Computed values

amorphous ternary oxide containing indium and gallium in a mole ratio of 1 to 1, In atom (neighbours O at 2.03, 2.14, 2.17, 2.21 and 2.61 Å; H at 1.85 Å; nearest metal In at 3.20 Å; 1.85 Å from the defect) at an O vacancy holding two H (charge 0; as two H on metals; the missing O was bonded to 3 Ga; nearest metals Ga at 1.6 Å, Ga at 2.1 Å, Ga at 2.4 Å, In at 3.3 Å and Ga at 3.4 Å); r²SCAN ΔSCF (remark: not checked against measurements; a learned potential made the glass; includes a lasting rearrangement of the glass); In 3d XPS binding energy shift vs. the mean over In atoms in the defect-free film -0.32 eV